Simulation summary

| formula | symmetry | case | method | net spin magnetization integrated over the cell [μB] | largest on-site spin moment [μB] |
|---|---|---|---|---|---|
| MgTl2MnF6 | Fm-3m | Cl substituting for F, 1 in 18 | vdW-DF2 | 15 | 4.633 |